At the DFT-HSE06 level, V4CrFe3 (C2, No. 5) shows a N(E) within ~0.4 eV of E_F of 0.483 states/eV per atom and a maximum zone-centre vibrational frequency of the computational cell of 375.1 cm-1.